DFT results

- MgAg2Zn in Fm-3m, r2SCAN structure: r²SCAN + SOC average carrier speed at the Fermi level 14.3 ×10⁵ m/s
- one K atom on free-standing pristine monolayer GaSe: r²SCAN+rVV10 (remark: not checked against measurements) permeation barrier across the sheet, referenced to the landing site 2.97 eV
- aqueous cleavage of the Si-O bond of SiH3-OSiH3 (a cluster model of hydrogen silsesquioxane) by water (helped by H3PO4), adduct-free direct pathway, 1 M etchant, 3 added explicit waters: r²SCAN-D4/SMD//B3LYP-D4 (remark: this method missed its lab check; the change with temperature is unreliable) log10 of the Eyring rate constant per bond (s⁻¹) at 80 °C and 1 M etchant 1.0, log10 of the Eyring rate constant per bond (s⁻¹) at 160 °C and 1 M etchant 1.6
- gaseous CHFCl⁺, singlet, cation of: chlorofluoromethyl radical: ωB97X-D3(BJ) vibrational wavenumber in the harmonic approximation (mode 1 out of 6, lowest first) 495 cm⁻¹, vibrational wavenumber in the harmonic approximation (mode 2 out of 6, lowest first) 1006 cm⁻¹, vibrational wavenumber in the harmonic approximation (mode 3 out of 6, lowest first) 1012 cm⁻¹, vibrational wavenumber in the harmonic approximation (mode 4 out of 6, lowest first) 1343 cm⁻¹, vibrational wavenumber in the harmonic approximation (mode 5 out of 6, lowest first) 1499 cm⁻¹, vibrational wavenumber in the harmonic approximation (mode 6 out of 6, lowest first) 3162 cm⁻¹
- reaction NO* → N* + O* on N-terminated ε-TaN(10-11): RPBE//rev-vdW-DF2 (remark: not checked against measurements) reaction energy at infinite separation of the adsorbed species -2.83 eV
- diamond cubic Si in Fd-3m, B on Si's site next to interstitial C, charge 0, spin 1/2, about C2v symmetry, nucleus: Si with 1 B at 2.04 Å and 3 Si at 2.34 to 2.39 Å, 2.97 Å from the atom with the most spin, mean of 2 alike: PBEsol on HSE06 geometries (remark: the isotropic part lacks core polarization) ²⁹Si a<sub>iso</sub> -116 MHz, axial component b of the ²⁹Si hyperfine tensor (A∥ = a + 2b) -6.51 MHz
- a (100) superlattice of rutile TiO2 and GeO2, 3 and 1 cation planes in turn, stress-free, space group P2/m, the ideal rutile cell's axes: LDA (remark: the same calculation in r2SCAN+rVV10 missed its lab check; undoped rutile TiO2 comes out much too soft) soft-mode wavenumber along a 191 cm⁻¹, soft phonon frequency for polarization along b 191 cm⁻¹, soft phonon frequency for polarization along c 98 cm⁻¹, soft-mode share of the a-axis lattice permittivity 0.10, proportion of the ionic dielectric response along b arising from the soft phonon 0.38, Δε<sub>soft</sub>/ε<sub>ion</sub> along c 0.20
- aqueous cleavage of the Si-Si bond of SiH-Si under the dimer of a nine-atom cage cut from Si(100) and capped with H (a cluster model of silicon) by HF, adduct-free direct pathway, 1 M etchant, 3 added explicit waters: PBE0-D3(BJ)/SMD//B3LYP-D4 (remark: this method missed its lab check; rough, as its top isn't a saddle) free energy of activation ΔG<sub>act</sub> (25 °C, max. rise from reactants or any prior minimum) 121.9 kJ mol⁻¹, log10 of the Eyring rate constant per bond (s⁻¹) at 25 °C and 1 M etchant -8.6
- [Ru(H<sub>2</sub>PO<sub>4</sub>)(H<sub>2</sub>O)<sub>5</sub>]²⁺(aq), octahedral, doublet, ligand bound by 1 phosphoryl O, protonated at phosphoryl O ×2; ligand, in any protonation state: phosphate: B3LYP-D4/C-PCM with no outer waters bond length from Ru to the ligand's phosphoryl O 2.002 Å, shortest ruthenium–water bond length 2.039 Å, longest Ru–O(aqua) distance 2.088 Å
- formation of Al(CH<sub>3</sub>CH(CH<sub>2</sub>)CH<sub>3</sub>)Cl* and CH<sub>3</sub>CH(CH<sub>2</sub>)CH<sub>3</sub>* from Al(CH<sub>3</sub>CH(CH<sub>2</sub>)CH<sub>3</sub>)2Cl* on the Al<sub>3</sub>Ti(110) slab terminated by Al atoms: r²SCAN+rVV10//rev-vdW-DF2 (remark: this method puts whole depositions too far uphill) reaction energy at infinite separation of the adsorbed species -0.09 eV
- Cl on O's site in amorphous In-Ga-Zn oxide (In:Ga:Zn = 2:1:1), at an O site originally bonded to Ga at 1.83 Å, Ga at 1.84 Å, Zn at 2.03 Å: HISS (remark: a learned potential made the glass; not checked against measurements; one site in one model) reaction energy for filling the oxygen vacancy with ½Cl<sub>2</sub> (charge state 0 → +1, Fermi level at the CBM, negative if favorable) -1.53 eV, reaction energy for filling the oxygen vacancy with ½Cl<sub>2</sub> (charge state +2 → +1, Fermi level at the CBM, negative if favorable) -1.38 eV
- sublimation 1/2 Al2(C3H7S)6(s) → AlC9H21S3(g) (C3H7S has SMILES CC(C)[S-]), molecular crystal, space group P-1, 1 formula unit per primitive cell, an ordered model of a disordered crystal: rev-vdW-DF2 (remark: this method missed its lab check on differences between like compounds; this functional's sublimation energies depend on the pseudopotentials) energy of sublimation in the static-lattice approximation 175.8 kJ mol⁻¹, sublimation enthalpy at 298 K, estimated as the static lattice energy magnitude minus 2RT 170.9 kJ mol⁻¹
- non-crystalline In-Ga oxide of metal composition In:Ga = 1:1, In atom (neighbours O at 2.11, 2.12, 2.15, 2.16, 2.21 and 2.43 Å; nearest metal Ga at 2.94 Å; 4.99 Å from the defect) at an O vacancy (charge +1; the missing O was bonded to 1 In and 2 Ga; nearest metals Ga at 1.7 Å, In at 1.9 Å, Ga at 2.6 Å, Ga at 3.3 Å and In at 3.4 Å): LAK on r²SCAN geometries (remark: a learned potential made the glass; this form is never the stable one in HSE06) spin-up minus spin-down s-electron count in the atomic PAW sphere 0.002 electrons, on-site p spin magnetisation within the PAW radius 0.001 electrons, n<sub>d</sub>↑ − n<sub>d</sub>↓ in the atom's PAW sphere 0.001 electrons
- gas-phase reaction Al(iPr-amd)I2 → AlI2 + iPr-amd, iPr-amd: N,N'-diisopropylacetamidinate: ωB97M-V//PBE0-D3(BJ) (remark: not checked against measurements) enthalpy of reaction at 298 K 519.2 kJ mol⁻¹
- α-cristobalite SiO2(101) with 4.9 single silanols per nm², Mo atom (in C2H5Cl3Mo; bonded to C and 3 Cl, and to O of the surface) of the adsorbed product of the step O-MoCl4* + BEt3 → O-MoEtCl3* + BEt2Cl (earlier: MoCl5 binds at O-H and loses Cl as HCl), coverage 0.61 per nm²: PBEsol ΔSCF on r²SCAN+rVV10 geometries (remark: not checked against measurements; the product may have lower forms; about the mean of a spin-split line; functionals disagree widely; less sure for a transition metal in a compound) core-level Mo 3d5/2 binding-energy shift (relative to Mo bonded to 6 C in gaseous hexacarbonylmolybdenum) 2.42 eV
- hydrogenated amorphous carbon with 36 atomic percent hydrogen (simulated as C<sub>96</sub>H<sub>54</sub>), reaction C=C + HF → C(F)-CH of one molecule with one C=C bond, at one 1.37 Å bond picked for a low product, with the attacked C bonded to 1 H and 2 C, and the double bond's other C to 3 C at angles of 108° and 127° to the bond: PBE0-D3(BJ) on r²SCAN+rVV10 geometries (remark: barely checked against measurements; the glass is a bond-switching model; probably about 0.2 eV too low, to judge by coupled cluster on molecules) transition state energy E<sub>TS</sub> (referenced to the free gas and pristine glass) 2.35 eV, E<sub>act</sub> with respect to the molecule's most favorable state next to the bond 2.67 eV
- gas-phase dissociative electron attachment e⁻ + MoCp(CO)2(NO) → MoCp(CO)2 + NO⁻: PBE0-D3(BJ)//ωB97X-D3(BJ) (remark: not checked against measurements) thermodynamic energy threshold E<sub>thr</sub> at 0 K 3.25 eV
- cyclopentadiene dehydrogenation (C5H6* → C5H5* + H*) on Al/Ni-terminated NiAl(110): rev-vdW-DF2 (remark: not checked against measurements) reaction energy at infinite separation of the adsorbed species -0.25 eV
- 4H-SiC in P6<sub>3</sub>mc, hexagonal, substitutional cobalt on the silicon site, h configuration on the Si sublattice, M(q = -1) = 4 μ_B, M(q = -2) = 3 μ_B: HSE06 (remark: the spin is unsure; such energies were too low in their lab check) vertical emission energy for recombination of a conduction band electron with the defect in charge state -1 1.02 eV, vertical optical ionization energy, electron to the conduction band, initial charge state -2 1.55 eV, vertical optical emission energy, defect to valence band, charge -2 before capture 1.59 eV, Franck-Condon photoionization energy for hole release from charge -1 2.12 eV
- Rh in Fm-3m, interstitial F at the intrinsic stacking fault on (111): PBEsol on r²SCAN geometries (remark: not checked against measurements) ΔE<sub>seg</sub>, most favourable site in the fault, negative values favouring segregation -0.033 eV
- Ir in Fm-3m, cubic, under (110)[001] shear, all other stress components relaxed: r2SCAN (remark: past the first instability in r2SCAN) frequency of the softest non-translational phonon mode in a small supercell under 14% shear strain (negative values denote imaginary modes) -1.66 THz, frequency of the softest non-translational phonon mode in a small supercell under 21% shear strain (negative values denote imaginary modes) -3.83 THz
- production of CF<sub>3</sub>⁻ plus SO<sub>2</sub>(OH) by dissociative attachment of a free electron to vapor-phase CF<sub>3</sub>SO<sub>3</sub>H, parent molecule: trifluoromethanesulfonic acid: CCSD(T)//ωB97X-D3(BJ) (remark: not checked against measurements) thermodynamic energy threshold E<sub>thr</sub> at 0 K 1.19 eV
- wurtzite GaN with Be on 12.5% of the cation sites and Ti on 12.5% of the cation sites, stress-free, one quasi-random Ga36Be6Ti6N48 cell, single domain: LDA (remark: not checked against measurements) piezoelectric coefficient e<sub>33</sub> 1.21 C/m², piezoelectric coefficient e<sub>31</sub> -0.45 C/m², piezoelectric coefficient e<sub>15</sub> -0.22 C/m², clamped-film piezoelectric coefficient e<sub>31</sub>,f -0.87 C/m²
- amorphous In2O3, In atom (bonded to 5 O; to 6 O without the defect; 3.91 Å from the defect) at interstitial H (charge -1; as a hydroxyl; nearest metals In at 2.6 Å, In at 2.7 Å, In at 2.8 Å, In at 2.9 Å and In at 2.9 Å): r2SCAN (remark: not checked against measurements; a learned potential made the glass; it may ionize in a larger cell; metals trap two of the electrons, and in HSE06 such forms are almost never as stable as charge +1; includes a lasting rearrangement of the glass; without the cell's charged background, about 0.2 eV higher per unit of positive charge; with the core hole its sign may differ) initial-state In 1s core-level shift (CLS) from the mean In binding energy in the defect-free film 0.07 eV, initial-state contribution to the In 1s binding energy shift, referenced to the same atom with no defect present 0.00 eV
- Fe in Im-3m, N migration by the interstitial mechanism, ferromagnetic: PBEsol + harmonic transition-state theory on rescaled RPBE geometries and vibrations (remark: the same calculation in RPBE missed its lab check on diffusivities) common logarithm of the diffusion constant in m² s⁻¹ at 100 °C -15.8, common logarithm of the diffusion constant in m² s⁻¹ at 400 °C -11.9, common logarithm of the diffusion constant in m² s⁻¹ at 800 °C -10.0, Arrhenius activation energy E<sub>a</sub> of diffusion at 400 °C 0.66 eV, common logarithm of the diffusion frequency factor D₀ in m²/s at 400 °C -7.0
- 5-coordinated surface site of GaF<sub>3</sub> (01-12), reaction Ga* + 3 F* + Al(CH3)3(g) → Ga vacancy + GaF2(CH3)(g) + AlF(CH3)2(g) at a top Ga atom (originally bonded to 5 F), A = 2.01 nm² per surface cell: rev-vdW-DF2//r²SCAN+rVV10 (remark: r2SCAN+rVV10 missed its lab check on which materials etch) overall ΔE per removed atom 2.10 eV
- gaseous W(C6H6)(CO)2⁻, anion of: (benzene)dicarbonyltungsten: ωB97M-V//ωB97X-D3(BJ) ground-state spin multiplicity (2S + 1) 2
- the gas-phase ion-pair formation e⁻ + ZnEt(OSiMe3) → Zn(OSiMe3)⁻ + C2H5⁺ + e⁻: ωB97M-V//ωB97X-D3(BJ) (remark: not checked against measurements) thermodynamic energy threshold E<sub>thr</sub> at 0 K 9.04 eV
- gaseous H2NCH2CH2NH2, name: ethylenediamine: binary-encounter-Bethe (BEB) theory on Hartree-Fock orbitals with an ωB97M-V threshold (remark: not checked against measurements) electron energy E<sub>max</sub> at peak ionization cross section 78 eV
- (320) RuAl surface in Pm-3m, cubic, unreconstructed stepped surface with (110) terraces, edge termination favoured by PBEsol at midpoint chemical potentials, minimum coordination number 8 (on Al), Al-enriched by 0.5 atoms per period vs. bulk and terraces: r²SCAN+rVV10 on rescaled PBEsol geometries (remark: not checked against measurements) surface energy σ (chemical potentials midway between the pure elements' limits) 2.50 J/m²
- vapor-phase conversion of AlH(CH<sub>3</sub>)<sub>2</sub> and SiH<sub>2</sub>Cl<sub>2</sub> into AlH(CH<sub>3</sub>)Cl and SiH<sub>2</sub>ClCH<sub>3</sub> by exchange of ligands: CCSD(T)//ωB97X-D3(BJ) (remark: not checked against measurements) enthalpy barrier at 298 K with respect to the free reactants on the singlet potential energy surface 70.6 kJ mol⁻¹
- 180° ferroelectric domain wall lying in the (11-20) plane of wurtzite Al<sub>0.500</sub>Mg<sub>0.250</sub>Hf<sub>0.250</sub>N, armchair IDB, one random alloy configuration, 240 sites: HSE06 on r²SCAN+rVV10 geometries (remark: not checked against measurements) DW energy 199 mJ/m², average domain wall migration barrier per unit area for a one-step advance of a flat wall 108 mJ/m²